Ta<sub>3</sub>Se<sub>5</sub>S, isolated sheet
functional: PBE
remark: doubtful
density of states within about 0.4 eV of the Fermi level: 0.467 states/eV per atom

ZnSiO<sub>3</sub> (C2/m, #12), (100) slab, 17.8 Å film
functional: HSE06@PBE
calculated band gap: 3.11 eV

OsAgS<sub>3</sub> (R3c, #161)
functional: PBE
density of states within about 0.4 eV of the Fermi level: 0.713 states/eV per atom

Ag, (111) film, about 10 Å thick, with Au for the outermost Ag
functional: PBE
remark: doubtful
density of states within about 0.2 eV of the Fermi level: 0.290 states/eV per atom